DFT results

## C15 YIr2 [Fd-3m, no. 227]
PBEsol with the coupling to phonons results
Sommerfeld coefficient: 4.79 mJ/(mol K²)

## Rh3HgInS2 [R-3m]
PBEsol with the coupling to phonons results
Sommerfeld coefficient: 10.83 mJ/(mol K²)